DFT results

cleavage of surface-bound SiHN(C(CH3)(NCH3))(CH3) into SiN(C(CH3)(NCH3))(CH3) and H adsorbates on MnP-type RhSi(011) with silicon termination (lattice constants b < a < c) by harmonic transition-state theory on optB88-vdW//rev-vdW-DF2 (remark: the same calculation in rev-vdW-DF2 missed its lab check on barriers) -> log10 of the forward rate constant in s⁻¹ (200 °C) 9.5, log10 of the forward rate constant in s⁻¹ (300 °C) 10.2, log10 of the forward rate constant in s⁻¹ (400 °C) 10.6, log10 of the backward rate constant in s⁻¹ (300 °C, per site at unit coverages) 9.5
the reaction Ru(C6H6)(tmm)* + O* → Ru(cyclo[CCHCHCHCHCH])(tmm)* + OH* on Ru(0001), tmm: trimethylenemethane by harmonic transition-state theory on optB88-vdW//rev-vdW-DF2 (remark: the same calculation in rev-vdW-DF2 missed its lab check on barriers) -> log10 of the forward rate constant in s⁻¹ (200 °C, per site at unit coverages) -3.2, log10 of the forward rate constant in s⁻¹ (300 °C, per site at unit coverages) -0.4, log10 of the forward rate constant in s⁻¹ (400 °C, per site at unit coverages) 1.5, log10 of the backward rate constant in s⁻¹ (300 °C, per site at unit coverages) -19.7
the reaction Mo(CH2CHCH2)Cp(CO)2* + O* → MoCp(CO)2* + CH2CH(CH2)O* on Mo(110) by harmonic transition-state theory on optB88-vdW//rev-vdW-DF2 (remark: the same calculation in rev-vdW-DF2 missed its lab check on barriers; only an estimate, as no saddle converged) -> log10 of the forward rate constant in s⁻¹ (200 °C, per site at unit coverages) -0.9, log10 of the forward rate constant in s⁻¹ (300 °C, per site at unit coverages) 1.8, log10 of the forward rate constant in s⁻¹ (400 °C, per site at unit coverages) 3.6, log10 of the backward rate constant in s⁻¹ (300 °C, per site at unit coverages) 6.6
the reaction CH2C* → CH2* + C* on Al/Sc-terminated Al3Sc(111) by harmonic transition-state theory on rev-vdW-DF2 (remark: this method missed its lab check on barriers) -> log10 of the forward rate constant in s⁻¹ (200 °C) -3.9, log10 of the forward rate constant in s⁻¹ (300 °C) -0.9, log10 of the forward rate constant in s⁻¹ (400 °C) 1.2
the reaction CCHCHCHCCH2CH2CHO* → CCHCHCHCCH2CH2CO* + H* on Rh(111) by harmonic transition-state theory on RPBE//rev-vdW-DF2 -> log10 of the forward rate constant in s⁻¹ (200 °C) 13.0, log10 of the forward rate constant in s⁻¹ (300 °C) 13.1, log10 of the forward rate constant in s⁻¹ (400 °C) 13.1, log10 of the backward rate constant in s⁻¹ (300 °C, per site at unit coverages) 5.2
reaction H2O* + O* → 2 OH* on N-terminated ε-TaN(10-11) by harmonic transition-state theory on r2SCAN+rVV10//rev-vdW-DF2 (remark: the same calculation in rev-vdW-DF2 missed its lab check on barriers) -> log10 of the forward rate constant in s⁻¹ (200 °C, per site at unit coverages) 8.7, log10 of the forward rate constant in s⁻¹ (300 °C, per site at unit coverages) 9.3, log10 of the forward rate constant in s⁻¹ (400 °C, per site at unit coverages) 9.8, log10 of the backward rate constant in s⁻¹ (300 °C, per site at unit coverages) 3.2
AlH3Br(a) + WBr4(a) → WHBr4(a) + AlH2Br(a) on a W(110) surface by harmonic transition-state theory on optB88-vdW//rev-vdW-DF2 (remark: the same calculation in rev-vdW-DF2 missed its lab check on barriers; the path may rise further; only an estimate, as no saddle converged; a reactant or product has no intact minimum) -> log10 of the forward rate constant in s⁻¹ (200 °C, per site at unit coverages) 5.6, log10 of the forward rate constant in s⁻¹ (300 °C, per site at unit coverages) 6.8, log10 of the forward rate constant in s⁻¹ (400 °C, per site at unit coverages) 7.6
surface reaction MoO(NH3)Cl2(ads) → MoO(NH3)Cl(ads) + Cl(ads) on the Mo/N-terminated (001) plane of β-Mo2N by harmonic transition-state theory on RPBE//rev-vdW-DF2 -> log10 of the forward rate constant in s⁻¹ (200 °C) 12.8, log10 of the forward rate constant in s⁻¹ (300 °C) 12.8, log10 of the forward rate constant in s⁻¹ (400 °C) 12.8, log10 of the backward rate constant in s⁻¹ (300 °C, per site at unit coverages) 10.0
the reaction AlH(N(CH3)2)2* → AlH(N(CH3)2)* + N(CH3)2* on Al-terminated Al3Ti(110) by harmonic transition-state theory on r2SCAN+rVV10//rev-vdW-DF2 (remark: the same calculation in rev-vdW-DF2 missed its lab check on barriers) -> log10 of the forward rate constant in s⁻¹ (200 °C) 2.6, log10 of the forward rate constant in s⁻¹ (300 °C) 4.6, log10 of the forward rate constant in s⁻¹ (400 °C) 6.0, log10 of the backward rate constant in s⁻¹ (300 °C, per site at unit coverages) 5.9, log10 of the reaction probability per collision from the gas (300 °C) 0.0
cleavage of cyclo[CH(SiCl)CHCHCHCH]* into C5H5* and SiCl* on the Si-terminated (10-11) facet of hexagonal-phase MoSi2 by harmonic transition-state theory on optB88-vdW//rev-vdW-DF2 (remark: the same calculation in rev-vdW-DF2 missed its lab check on barriers) -> log10 of the forward rate constant in s⁻¹ (200 °C) 2.9, log10 of the forward rate constant in s⁻¹ (300 °C) 4.8, log10 of the forward rate constant in s⁻¹ (400 °C) 6.1, log10 of the backward rate constant in s⁻¹ (300 °C, per site at unit coverages) 6.8
surface reaction BO(ads) → B(ads) + O(ads) on Ni/Si-terminated NiSi(111) by harmonic transition-state theory on optB88-vdW//rev-vdW-DF2 (remark: the same calculation in rev-vdW-DF2 missed its lab check on barriers; the barrier may be too low, as DFT didn't follow the whole path) -> log10 of the forward rate constant in s⁻¹ (200 °C) -1.0, log10 of the forward rate constant in s⁻¹ (300 °C) 1.5, log10 of the forward rate constant in s⁻¹ (400 °C) 3.2, log10 of the backward rate constant in s⁻¹ (300 °C, per site at unit coverages) 1.4
reaction Ti(N(CH3)2)2Cl2* + H* → Ti(N(CH3)2)2Cl* + HCl* on Si-terminated C54-TiSi2(111) by harmonic transition-state theory on r2SCAN+rVV10//rev-vdW-DF2 (remark: the same calculation in rev-vdW-DF2 missed its lab check on barriers) -> log10 of the forward rate constant in s⁻¹ (200 °C, per site at unit coverages) -7.4, log10 of the forward rate constant in s⁻¹ (300 °C, per site at unit coverages) -3.7, log10 of the forward rate constant in s⁻¹ (400 °C, per site at unit coverages) -1.1, log10 of the backward rate constant in s⁻¹ (300 °C, per site at unit coverages) 8.5
I loss from SiH2I* to give SiH2* and I* on the Si-terminated (210) facet of TiSi (axis convention b < c < a) by harmonic transition-state theory on r2SCAN+rVV10//rev-vdW-DF2 (remark: the same calculation in rev-vdW-DF2 missed its lab check on barriers; the saddle has no imaginary mode on a rigid slab) -> log10 of the forward rate constant in s⁻¹ (200 °C) 11.3, log10 of the forward rate constant in s⁻¹ (300 °C) 11.5, log10 of the forward rate constant in s⁻¹ (400 °C) 11.6, log10 of the backward rate constant in s⁻¹ (300 °C, per site at unit coverages) 10.9
step from cyclo[C(CH)CHCHCHCH]* and O* (initial state) to cyclo[C(C)CHCHCHCH]* and OH* (final state) on the Ir(111) facet by harmonic transition-state theory on optB88-vdW//rev-vdW-DF2 (remark: the same calculation in rev-vdW-DF2 missed its lab check on barriers) -> log10 of the forward rate constant in s⁻¹ (200 °C, per site at unit coverages) -0.2, log10 of the forward rate constant in s⁻¹ (300 °C, per site at unit coverages) 2.2, log10 of the forward rate constant in s⁻¹ (400 °C, per site at unit coverages) 3.9, log10 of the backward rate constant in s⁻¹ (300 °C, per site at unit coverages) 4.8
reaction Al(N(CH3)2)(hfac)* → Al(N(CH3)2)* + hfac* on Al-terminated θ-CuAl2(001), hfac: hexafluoroacetylacetonate by harmonic transition-state theory on r2SCAN+rVV10//rev-vdW-DF2 (remark: the same calculation in rev-vdW-DF2 missed its lab check on barriers; the barrier may be too low, as DFT didn't follow the whole path; the barrier may be far too high, as the path may not begin at the reactant's lowest pose) -> log10 of the forward rate constant in s⁻¹ (200 °C) -0.2, log10 of the forward rate constant in s⁻¹ (300 °C) 2.1, log10 of the forward rate constant in s⁻¹ (400 °C) 3.7
reaction Ti(NH2)CpCl3* → Ti(NH2)CpCl2* + Cl* on N/Ti-terminated TiN(100) by harmonic transition-state theory on r2SCAN+rVV10//rev-vdW-DF2 (remark: the same calculation in rev-vdW-DF2 missed its lab check on barriers) -> log10 of the forward rate constant in s⁻¹ (200 °C) 5.4, log10 of the forward rate constant in s⁻¹ (300 °C) 6.8, log10 of the forward rate constant in s⁻¹ (400 °C) 7.8, log10 of the backward rate constant in s⁻¹ (300 °C, per site at unit coverages) 7.5